Simulation summary

We ran vdW-DF3-opt1 on an isolated sheet of Ca2PbI6 (P-31m, No. 162) (2-layer-thick film) and found that its ionization potential is 6.60 eV.
We ran DFT-PBEsol on the (11-20) surface of PbSnO3 (R-3) (5.5 Å film) and found that its ionization potential is 6.26 eV.
When the (11-20) surface of InAlAs2 (P3m1) (16.6 Å film) is calculated with DFT-r2SCAN, the ionization potential is 5.20 eV.
We ran DFT (LDA) on SrW2O6(010) surface (C2/m, No. 12) (t_film = 8.8 Å) and found that its ionization potential is 6.23 eV.
When the (001) surface of Ag4TeO5 (I4/m) (5.9 Å film) is calculated with DFT-r2SCAN, the ionization potential is 5.11 eV.
We ran BLYP on Ba2SrSeO6(110) surface (Fm-3m, No. 225) (t_film = 8.8 Å) and found that its ionization potential is 4.02 eV.
When MgZn2N2(10-11) surface (P-3m1, No. 164) (t_film = 5.1 Å) is calculated with optPBE-vdW, the ionization potential is 3.92 eV.
When InGaS2(010) surface (P21/m, No. 11) (t_film = 11.0 Å) is calculated with DFT-r2SCAN, the ionization potential is 5.05 eV.